orthorhombic ZrVSi2 (Pmmm, no. 47) | PET-OMAD-S (machine-learned potential) | Hill shear modulus 58.69 GPa | Hill-averaged Young's modulus 154.6 GPa | ν_VRH 0.317 | speed of sound (longitudinal, polycrystalline) 6.326 km s⁻¹ | vt (polycrystal) 3.274 km s⁻¹ | Debye temperature (elastic) 442.1 K
In2GaSb3 (Imm2), -3% uniaxial strain along [010] | DFT-PBEsol | cell volume per atom 31.8 Å^3/atom
trigonal Ge2SbGaTe5 (P3m1, no. 156), -1% biaxial strain in the (0001) plane | rev-vdW-DF2 | unit-cell parameter a 4.152 Å | unit-cell parameter c 16.90 Å | crystal density 6.414 g/cc | average nearest-neighbor distance 2.916 Å | shortest bond length from Sb to its first coordination sphere 2.994 Å | largest Sb–ligand distance in the first coordination shell 3.178 Å
rhombohedral CdInAlO4 (R3m, no. 160), at 3 GPa | DFT-PBE | calculated min. direct gap 1.111 eV
GeSi2 (P-3m1), +1% biaxial strain in the (0001) plane | SevenNet-0 (machine-learned potential) | cell volume per atom 21.6 Å^3/atom
orthorhombic SnGe2SiO8 (Immm, no. 71) | DFT-PBE | mh* (harmonic average over directions) 1.443 mₑ
cubic SrSnO3 (Pm-3m) | DFT-PBEsol | electron band mass 0.20 mₑ
YSc2In2N5 (Immm) | DFT-PBE | largest N–ligand distance in the first coordination shell 2.408 Å
tetragonal SnCd3Se2Te2 (P4mm, no. 99) | DFT (LDA) | density of states N(E) averaged over approximately EF ± 0.2 eV 0.272 states/eV per atom
CdZn5O6 (Cm), -1.5% biaxial strain in the (010) plane | DFT-PBE | cell volume per atom 12.8 Å^3/atom
rock-salt BaTe | MS2 (remark: without LO-TO splitting) | ω_max(Γ) 93 cm⁻¹
ZnTe (F-43m), +2.25% biaxial strain in the (001) plane, other dimensions held | HSE06@PBE | calculated energy gap 1.90 eV; vs experimental value: unstrained ZnTe (cubic, F-43m): band gap 2.26 eV (300 K)